At the DFT (r2SCAN) level, ZnO (P63mc) with Ge on 2.08% of the Zn sites (8.8×10²⁰ cm⁻³) (periodic array of neutral dopants, at the undoped r2SCAN lattice, site symmetry 3m, no spin-orbit coupling) (remark: the same calculation in HSE06 missed its lab check) shows a calculated change in the gap between the host-like VBM and CBM on doping of -0.131 eV.

At the DFT (r2SCAN) level, P-substituted In2O3 (Ia-3, 6.25% of the In sublattice, dopant concentration 1.9×10²¹ cm⁻³) (neutral dopant in a periodic supercell, site coordinated by 6 O, undoped r2SCAN lattice parameters, site symmetry 2, without SOC) (remark: the same calculation in HSE06 missed its lab check; the host is distorted throughout the cell) shows a calculated change in the gap between the host-like VBM and CBM on doping of -0.066 eV.

At the DFT (r2SCAN) level, F-43m InSb containing 2.3×10²⁰ cm⁻³ of S_Sb defects (1.56% of Sb sites) (periodically arranged neutral impurities, cell dimensions from r2SCAN+rVV10 for the undoped crystal, no spin-orbit interaction) (remark: the same calculation in HSE06 missed its lab check) shows a calculated change in the gap between the host-like VBM and CBM on doping of -0.101 eV.

According to LAK on r2SCAN geometries, cubic BN (F-43m) with Si on 3.12% of the N sites (2.7×10²¹ cm⁻³) (periodic array of neutral dopants, at the undoped r2SCAN lattice, site symmetry 3m, no spin-orbit coupling) (remark: not checked against measurements; another form is close in energy, and other methods may prefer it; other states lie between the host-like edges) has a calculated change in the gap between the host-like VBM and CBM on doping of 0.394 eV.

At the TASK on r2SCAN geometries level, heavily V-doped ZnO (P6₃mc) at a doping level of 5.9×10²⁰ cm⁻³ (1.39% of Zn replaced) (periodic dopants in charge state q = 0, undoped lattice parameters from r2SCAN, w/o SOC) (remark: the same calculation in HSE06 missed its lab check) shows a calculated change in the gap between the host-like VBM and CBM on doping of 0.010 eV.

At the DFT (r2SCAN) level, hexagonal wurtzite-phase CdSe, space group P6₃mc (No. 186), with Br on 6.25% of the Se sites (1.1×10^21 cm^-3) (periodically arranged neutral impurities, cell dimensions from r2SCAN+rVV10 for the undoped crystal, no spin-orbit interaction) (remark: the same calculation in HSE06 missed its lab check) shows a calculated change in the gap between the host-like VBM and CBM on doping of -0.064 eV.

At the DFT (r2SCAN) level, F-43m GaP containing 7.7×10²⁰ cm⁻³ of Tl_Ga defects (3.12% of Ga sites) (periodic dopants in charge state q = 0, undoped lattice parameters from r2SCAN, w/o SOC) (remark: the same calculation in HSE06 missed its lab check) shows a calculated change in the gap between the host-like VBM and CBM on doping of -0.035 eV.

At the TASK on r2SCAN geometries level, F-43m BAs with [C_As] = 1.1×10²¹ cm⁻³ (3.12% of As sites) (periodic dopants in charge state q = 0, undoped lattice parameters from r2SCAN, w/o SOC) (remark: the same calculation in HSE06 missed its lab check) shows a calculated change in the gap between the host-like VBM and CBM on doping of -0.001 eV.

According to r2SCAN on r2SCAN+rVV10 geometries, 2H-WSe2 (P63/mmc) with Br on 6.25% of the Se sites (2.0×10²¹ cm⁻³) (bulk layered crystal, periodic array of neutral dopants, at the undoped r2SCAN+rVV10 lattice, no spin-orbit coupling) (remark: the same calculation in HSE06 missed its lab check) has a calculated change in the gap between the host-like VBM and CBM on doping of -0.139 eV.

At the TASK on r2SCAN geometries level, Se-doped β-Ga2O3 (C2/m, 1.11% of O sites substituted, 6.3×10²⁰ cm⁻³) (q = 0 dopants in a periodic supercell, 3 Ga first neighbours incl. 1 tetrahedral Ga, undoped-host r2SCAN lattice parameters, scalar-relativistic) (remark: the same calculation in HSE06 missed its lab check; other states lie between the host-like edges) shows a calculated change in the gap between the host-like VBM and CBM on doping of 0.103 eV.

According to TASK on r2SCAN geometries, anatase TiO2:Ce (I41/amd) with Ce_Ti on 3.12% of Ti sites, 9.1×10²⁰ cm⁻³ (periodic dopants in charge state q = 0, undoped lattice parameters from r2SCAN, w/o SOC) (remark: the same calculation in HSE06 missed its lab check) has a calculated change in the gap between the host-like VBM and CBM on doping of 0.051 eV.

According to DFT (r2SCAN), BP (F-43m) with Be on 6.25% of the B sites (2.7×10²¹ cm⁻³) (periodic array of neutral dopants, at the undoped r2SCAN lattice, no spin-orbit coupling) (remark: the same calculation in HSE06 missed its lab check) has a calculated change in the gap between the host-like VBM and CBM on doping of -0.090 eV.

According to HSE06 on r2SCAN+rVV10 geometries, HfS2(P-3m1):Re_Hf 11.1%, 1.7×10²¹ cm⁻³ (non-SOC calculation, bulk layered phase, ordered array of charge-neutral dopants, undoped lattice constants from r2SCAN+rVV10) (remark: not checked against measurements; other states lie between the host-like edges) has a calculated change in the gap between the host-like VBM and CBM on doping of 0.001 eV and a calculated gap between occupied and unoccupied bands of the doped supercell at the sampled k-points of 1.623 eV.

According to TASK on r2SCAN+rVV10 geometries, 2H-MoS2 (P63/mmc) with a substitutional N_S density of 5.8×10²⁰ cm⁻³ (1.56% of the S sublattice) (non-SOC calculation, bulk layered phase, ordered array of charge-neutral dopants, undoped lattice constants from r2SCAN+rVV10) (remark: the same calculation in HSE06 missed its lab check; the band edge that is followed isn't the host's outermost in this method) has a calculated change in the gap between the host-like VBM and CBM on doping of -0.099 eV.

At the LAK on r2SCAN geometries level, F-43m InAs containing 5.6×10²⁰ cm⁻³ of Hg_In defects (3.12% of In sites) (periodically arranged neutral impurities, cell dimensions from r2SCAN+rVV10 for the undoped crystal, no spin-orbit interaction) (remark: the same calculation in HSE06 missed its lab check) shows a calculated change in the gap between the host-like VBM and CBM on doping of -0.087 eV.

According to DFT (r2SCAN), F-43m InAs containing 2.8×10²⁰ cm⁻³ of Sc_In defects (1.56% of In sites) (periodically arranged neutral impurities, cell dimensions from r2SCAN+rVV10 for the undoped crystal, no spin-orbit interaction) (remark: the same calculation in HSE06 missed its lab check) has a calculated change in the gap between the host-like VBM and CBM on doping of 0.082 eV.

At the TASK on r2SCAN geometries level, GaN (P63mc) with Zr on 1.39% of the Ga sites (6.1×10²⁰ cm⁻³) (periodic array of neutral dopants, at the undoped r2SCAN lattice, no spin-orbit coupling) (remark: the same calculation in HSE06 missed its lab check) shows a calculated change in the gap between the host-like VBM and CBM on doping of 0.032 eV.

According to DFT (r2SCAN), ZnO (P63mc) with Be on 1.39% of the Zn sites (5.9×10²⁰ cm⁻³) (periodic array of neutral dopants, at the undoped r2SCAN lattice, no spin-orbit coupling) (remark: the same calculation in HSE06 missed its lab check) has a calculated change in the gap between the host-like VBM and CBM on doping of 0.032 eV.

At the TASK on r2SCAN geometries level, 4H-SiC (P63mc) with Mn on 1.56% of the Si sites (7.6×10²⁰ cm⁻³) (periodic array of neutral dopants, site beside 4 C (quasi-cubic), at the undoped r2SCAN lattice, site symmetry 3m, no spin-orbit coupling) (remark: not checked against measurements; another form is close in energy, and other methods may prefer it) shows a calculated change in the gap between the host-like VBM and CBM on doping of 0.064 eV.

At the LAK on r2SCAN geometries level, F-43m ZnSe with [Na_Zn] = 1.4×10²¹ cm⁻³ (6.25% of Zn sites) (periodic dopants in charge state q = 0, undoped lattice parameters from r2SCAN, w/o SOC) (remark: the same calculation in HSE06 missed its lab check) shows a calculated change in the gap between the host-like VBM and CBM on doping of 0.094 eV.

According to LAK on r2SCAN geometries, MgZnO2 (Pmc21) with In on 3.12% of the Mg sites (6.6×10²⁰ cm⁻³) (ordered alloy, periodic array of neutral dopants, at the undoped r2SCAN lattice, no spin-orbit coupling) (remark: the same calculation in HSE06 missed its lab check) has a calculated change in the gap between the host-like VBM and CBM on doping of -0.156 eV.

According to LAK on r2SCAN geometries, a 3C-SiC crystal (F-43m) with 1.5×10²¹ oxygen atoms per cubic centimeter incorporated on 3.12% of its carbon sites (neutral dopants in a periodic supercell, lattice constants fixed at the undoped r2SCAN values, 3m site symmetry, without SOC) (remark: the same calculation in HSE06 missed its lab check; another form is close in energy, and other methods may prefer it) has a calculated change in the gap between the host-like VBM and CBM on doping of -0.050 eV.

According to DFT (r2SCAN), CdS:Br (wurtzite, P6₃mc) with Br replacing 2.78% of the S atoms (5.5×10²⁰ cm⁻³) (periodically arranged neutral impurities, cell dimensions from r2SCAN+rVV10 for the undoped crystal, no spin-orbit interaction) (remark: the same calculation in HSE06 missed its lab check) has a calculated change in the gap between the host-like VBM and CBM on doping of -0.021 eV.

According to HSE06 on r2SCAN geometries, ZnO (P63mc) with Bi on 6.25% of the Zn sites (2.6×10²¹ cm⁻³) (periodic array of neutral dopants, at the undoped r2SCAN lattice, no spin-orbit coupling) (remark: this method missed its lab check) has a calculated change in the gap between the host-like VBM and CBM on doping of 0.445 eV.

According to DFT (r2SCAN), cubic BN (F-43m) with O/(O+N) = 1.56% (1.3×10²¹ cm⁻³) (periodic dopants in charge state q = 0, undoped lattice parameters from r2SCAN, w/o SOC) (remark: the same calculation in HSE06 missed its lab check) has a calculated change in the gap between the host-like VBM and CBM on doping of -0.044 eV.

At the LAK on r2SCAN geometries level, anatase TiO2:Sb (I41/amd) with Sb_Ti on 1.56% of Ti sites, 4.6×10²⁰ cm⁻³ (periodic dopants in charge state q = 0, undoped lattice parameters from r2SCAN, w/o SOC) (remark: the same calculation in HSE06 missed its lab check) shows a calculated change in the gap between the host-like VBM and CBM on doping of 0.055 eV.

At the DFT (r2SCAN) level, F-43m BAs with [Cd_B] = 2.3×10²¹ cm⁻³ (6.25% of B sites) (periodic dopants in charge state q = 0, undoped lattice parameters from r2SCAN, w/o SOC) (remark: the same calculation in HSE06 missed its lab check) shows a calculated change in the gap between the host-like VBM and CBM on doping of -0.390 eV.

According to HSE06 on r2SCAN geometries, AlSb (F-43m) with O on 6.25% of the Sb sites (1.1×10²¹ cm⁻³) (periodic array of neutral dopants, at the undoped r2SCAN+rVV10 lattice, site symmetry 3m, no spin-orbit coupling) (remark: not checked against measurements; other states lie between the host-like edges) has a calculated change in the gap between the host-like VBM and CBM on doping of 0.082 eV and a calculated gap between occupied and unoccupied bands of the doped supercell at the sampled k-points of 0.122 eV.

According to DFT (r2SCAN), beryllium-doped Si3Ge (P-4m2) containing 7.5×10²⁰ cm⁻³ of substitutional Be_Ge (6.25% of that sublattice) (neutral dopants arranged periodically in an ordered alloy, fixed undoped r2SCAN cell, without spin-orbit interaction) (remark: the same calculation in HSE06 missed its lab check) has a calculated change in the gap between the host-like VBM and CBM on doping of -0.063 eV.

At the LAK on r2SCAN+rVV10 geometries level, 2H-WSe2 (P63/mmc) with P on 2.08% of the Se sites (6.7×10²⁰ cm⁻³) (bulk layered crystal, periodic array of neutral dopants, at the undoped r2SCAN+rVV10 lattice, no spin-orbit coupling) (remark: the same calculation in HSE06 missed its lab check) shows a calculated change in the gap between the host-like VBM and CBM on doping of -0.087 eV.

According to HSE06 on r2SCAN geometries, 1.56 at.% Ti-substituted Si (Fd-3m, impurity density 7.7×10²⁰ cm⁻³) (periodic dopants in charge state q = 0, undoped lattice parameters from r2SCAN, w/o SOC) (remark: this method missed its lab check) has a calculated change in the gap between the host-like VBM and CBM on doping of 0.042 eV.

At the TASK on r2SCAN+rVV10 geometries level, 2H-MoSe2 (P63/mmc) with a substitutional P_Se density of 3.2×10²⁰ cm⁻³ (1% of the Se sublattice) (non-SOC calculation, bulk layered phase, ordered array of charge-neutral dopants, undoped lattice constants from r2SCAN+rVV10) (remark: the same calculation in HSE06 missed its lab check) shows a calculated change in the gap between the host-like VBM and CBM on doping of -0.055 eV.